| Formula | Symmetry | Theory | VB1–VB2 splitting [eV] |
|---|---|---|---|
| Sr2SnSe4 | P21/c | r²SCAN+rVV10 | 0.07 |
| RbAg2CuSe2 | Pnnm | r²SCAN+rVV10 | 0.18 |
| Ga2Ca2Se2S3 | P-3m1 | r²SCAN+rVV10 | 0.00 |
| K2NiF4-type dicalcium silicate | - | r2SCAN | 0.00 |
| La2CdB10O19 | C2 | r2SCAN | 0.00 |
| SnY3Tl3S8 | R-3m | r²SCAN+rVV10 | 0.67 |
| C18H18N2O | P-1 | r²SCAN+rVV10 | 0.19 |
| ZrLi2Rb2S4 | C2/m | r2SCAN | 0.02 |
| BeK2Cl4 | P21/m | r²SCAN+rVV10 | 0.00 |
| Rb4I3Cl | Cmmm | r²SCAN+rVV10 | 0.03 |
| Sr3Be2O5 | P21/c | r2SCAN | 0.02 |
| Na3NpO6 | P21/c | r2SCAN | 0.00 |